## Zr10MoBi5 (space group I422)
DFT (r2SCAN) results
electrons per atom (filled shells, Bi 6p): 3.6
band centre from the Fermi level (filled shells, Bi 6p): -3.60 eV

## SnAuCu6 (space group No. 187)
DFT (r2SCAN) results
electrons per atom (filled shells, Cu 3d): 9.8
band centre from the Fermi level (filled shells, Cu 3d): -3.12 eV
electrons per atom (filled shells, Au 5d): 9.7
band centre from the Fermi level (filled shells, Au 5d): -5.06 eV
electrons per atom (filled shells, Sn 5s): 1.5
band centre from the Fermi level (filled shells, Sn 5s): -8.21 eV

## ordered Zr0.5Ti0.5PtSn (space group No. 6)
DFT (r2SCAN) results
electrons per atom (filled shells, Sn 5s): 1.4
band centre from the valence band top (filled shells, Sn 5s): -7.64 eV
electrons per atom (filled shells, Sn 5p): 3.1
band centre from the valence band top (filled shells, Sn 5p): -2.76 eV

## Y6C2I7 (space group No. 12)
r2SCAN+rVV10 results
electrons per atom (filled shells, Y 4d): 2.0
electrons per atom (filled shells, C 2p): 3.4
band centre from the Fermi level (filled shells, C 2p): -2.30 eV
electrons per atom (filled shells, I 5p): 5.2
band centre from the Fermi level (filled shells, I 5p): -4.43 eV

## In3Pd2NiMg3 (space group No. 189)
DFT (r2SCAN) results
electrons per atom (filled shells, Ni 3d): 9.0
band centre from the Fermi level (filled shells, Ni 3d): -1.72 eV
electrons per atom (filled shells, Pd 4d): 9.5
band centre from the Fermi level (filled shells, Pd 4d): -3.08 eV
electrons per atom (filled shells, In 5s): 1.4
band centre from the Fermi level (filled shells, In 5s): -5.78 eV

## TiSc3Rb3S8 (space group No. 166)
r2SCAN+rVV10 results
electrons per atom (filled shells, Rb 4p): 6.0
band centre from the valence band top (filled shells, Rb 4p): -10.71 eV
electrons per atom (filled shells, Sc 3d): 1.6
electrons per atom (filled shells, Ti 3d): 2.5
electrons per atom (filled shells, S 3p): 4.9
band centre from the valence band top (filled shells, S 3p): -2.08 eV

## Nb6WMo (space group Amm2)
DFT (r2SCAN) results
electrons per atom (filled shells, Nb 4d): 4.2
band centre from the Fermi level (filled shells, Nb 4d): -1.81 eV
electrons per atom (filled shells, W 5d): 4.9
band centre from the Fermi level (filled shells, W 5d): -1.91 eV
electrons per atom (filled shells, Mo 4d): 5.2
band centre from the Fermi level (filled shells, Mo 4d): -1.88 eV

## Zr3Se (space group No. 62)
DFT (r2SCAN) results
electrons per atom (filled shells, Zr 4d): 3.2
band centre from the Fermi level (filled shells, Zr 4d): -1.68 eV
electrons per atom (filled shells, Se 4p): 4.3
band centre from the Fermi level (filled shells, Se 4p): -5.74 eV

## Fe3Cs6Br14 (space group No. 1)
r2SCAN+U+rVV10 results
electrons per atom (filled shells, Cs 5p): 6.0
band centre from the valence band top (filled shells, Cs 5p): -7.44 eV
electrons per atom (filled shells, Fe 3d): 6.0
band centre from the valence band top (filled shells, Fe 3d): -5.64 eV
electrons per atom (filled shells, Br 4p): 5.6
band centre from the valence band top (filled shells, Br 4p): -2.14 eV

## Ca2Mn2C2N (space group C2/m)
DFT (r2SCAN) results
electrons per atom (filled shells, Mn 3d): 5.7
band centre from the Fermi level (filled shells, Mn 3d): -3.06 eV
electrons per atom (filled shells, C 2p): 3.6
band centre from the Fermi level (filled shells, C 2p): -3.70 eV
electrons per atom (filled shells, N 2p): 4.5
band centre from the Fermi level (filled shells, N 2p): -4.48 eV

## C6H4ClIO (space group No. 14)
r2SCAN+rVV10 results
electrons per atom (filled shells, C 2p): 2.7
band centre from the valence band top (filled shells, C 2p): -5.04 eV
electrons per atom (filled shells, H 1s): 0.6
band centre from the valence band top (filled shells, H 1s): -6.51 eV
electrons per atom (filled shells, O 2p): 4.6
band centre from the valence band top (filled shells, O 2p): -5.66 eV

## RuCo2Y6 (space group No. 71)
DFT (r2SCAN) results
electrons per atom (filled shells, Y 4d): 2.1
band centre from the Fermi level (filled shells, Y 4d): -1.47 eV
electrons per atom (filled shells, Co 3d): 7.9
band centre from the Fermi level (filled shells, Co 3d): -1.62 eV
electrons per atom (filled shells, Ru 4d): 7.5
band centre from the Fermi level (filled shells, Ru 4d): -1.58 eV